Computed values

Formula; Symmetry; System; Theory; Remark; Result; experimental value
YZnSn2; P4/nmm; +2.4% uniaxial strain along [100]; DFT-r2SCAN; -; "DOS near E_F (about ±0.2 eV) 0.376 states/eV per atom; energy relative to the unstrained structure 3.713 meV per atom; σ_uniaxial (tensile > 0) 2.249 GPa"; -
BaSr2MgAs2O; I4mm; -; DFT-HSE06; -; "calculated lowest direct band-gap energy E_dir 1.735 eV; hole effective mass (harmonic mean over directions) 0.397 mₑ"; -
SnSSe; P2; -; rev-vdW-DF2; doubtful: it relaxed to a cell whose proportions differ from the given one's by over 8%; atomic volume 28.3 Å3/atom; -
K2HgSnS2Te2; Fmm2; -; DFT-HSE06; -; calculated lowest direct band-gap energy E_dir 0.950 eV; -
GaAlS3; Cmc21; -; rev-vdW-DF2; -; atomic volume 19.7 Å3/atom; -
InPbSb; P63mc; -1.5% biaxial strain in the (0001) plane; DFT-r2SCAN; -; "unit-cell edge length a 4.335 Å; length of lattice vector c 11.53 Å; D_calc 7.855 g/cm3; mean NN distance 3.049 Å; smallest first-neighbour distance of antimony 3.009 Å; longest Sb–neighbour distance in the first coordination sphere 3.130 Å"; -
diamond (C); -; -; DFT-PBEsol; -; compression modulus 451 GPa; bulk modulus 442 GPa (cubic, 298 K)
PtPd3Co4; I4/mmm; -; EAM (force field); without LO-TO splitting; ω_max(Γ) 259 cm-1; -
WMo3S2Se4Te2; P3m1; -; rev-vdW-DF2; -; formation enthalpy -0.57 eV per atom; -
Ga3AlP2As2; Fmm2; +1.5% biaxial strain in the (100) plane, other dimensions held; DFT-HSE06; -; "mean NN distance 2.418 Å; smallest first-neighbour distance of phosphorus 2.403 Å; longest P–neighbour distance in the first coordination sphere 2.416 Å"; -
famatinite-type In3GaAs4; -; -; AM05; doubtful: it includes the strain energy of another functional's geometry; formation enthalpy -0.25 eV per atom; -
Hf8TiFe11; I4/m; -; DFT-PBE; -; maximum local spin moment 2.920 μ_B; -
Mn2CrSiS6; R3; -; SevenNet-0 (machine-learned potential); without LO-TO splitting; ω_max(Γ) 435 cm-1; -
GaSF; P3m1; at 2 GPa; DFT (LDA); -; hole effective mass (harmonic mean over directions) 1.532 mₑ; -
MgHgTe2; Pmn21; +1.5% uniaxial strain along [010]; DFT-HSE06; -; "calculated lowest direct band-gap energy E_dir 1.299 eV; hole effective mass (harmonic mean over directions) 0.255 mₑ; energy relative to the unstrained structure 0.937 meV per atom; σ_uniaxial (tensile > 0) 0.580 GPa"; -
TiS2; -; sheet, +2% biaxial strain in its plane; DFT-PBEsol; -; electron affinity 5.73 eV; -
CaMoF6; Fm-3m; -; DFT-r2SCAN; -; atomic volume 18.7 Å3/atom; -
YTaNi2Sn2; R3m; -; GW (G₀W₀@PBE); -; calculated lowest direct band-gap energy E_dir 1.178 eV; -
AlInTeS5; P1; -; DFT-PBEsol; doubtful; hole effective mass (harmonic mean over directions) 1.677 mₑ; -
Cr3Fe; P63/mmc; -; MEAM (force field); -; compression modulus 183 GPa; -
Sb2SeTe2; R3m; -; r²SCAN+rVV10; -; "unit-cell edge length a 4.207 Å; length of lattice vector c 60.54 Å; D_calc 6.204 g/cm3; mean NN distance 2.973 Å"; -
BaPtTeS6; P-31m; -; MS0; -; atomic volume 26.9 Å3/atom; -
Sr2NiCuP2; P-6m2; -; HISS; without LO-TO splitting; ω_max(Γ) 288 cm-1; -
Sn2Si2CGe3; Cmm2; +3% shear strain between [001] and [010]; revTPSS; -; DOS near E_F (about ±0.2 eV) 0.173 states/eV per atom; -
In4GaAlAs6; Cm; -; PBEsol+D3; doubtful: it includes the strain energy of another functional's geometry; formation enthalpy -0.24 eV per atom; -
Hf4CrC2N3; I4mm; -; DFT-PBEsol; not the ground state; "DOS near E_F (about ±0.2 eV) 0.386 states/eV per atom; spin polarisation in the vicinity of the Fermi level 33.02 %; maximum local spin moment 1.914 μ_B"; -
In8P3Sb5; C222; -; DFT-r2SCAN; -; atomic volume 25.0 Å3/atom; -
Mg3IrAu2; P4/mmm; -; PET-OMat-S (machine-learned potential); -; softest optical mode frequency at q = 0 (negative if unstable) 55.67 cm-1; -
Ca2PtZn2; Immm; -; DFT-PBEsol; -; DOS near E_F (about ±0.2 eV) 0.588 states/eV per atom; -
Mn2SnGe; I4mm; +3% biaxial strain in the (001) plane; r²SCAN+SOC; -; "DOS near E_F (about ±0.2 eV) 0.810 states/eV per atom; average band velocity magnitude at E_F 1.350 10⁵ m/s; energy relative to the unstrained structure 20.84 meV per atom; avg. in-plane stress (+ = tension) 6.992 GPa"; -
Cd2SnSiAs4; Fmm2; -; r²SCAN0; doubtful: the run may have ended in a false, metastable or unconverged electronic or spin state; calculated energy gap 0.18 eV; -
K3GaH2F4; C2/m; -; DFT-HSE06; -; "D_calc 2.698 g/cm3; mean NN distance 2.096 Å; unit-cell edge length a 9.878 Å; b 6.423 Å; length of lattice vector c 6.321 Å; lattice angle β of the conventional cell 125.6 degrees"; -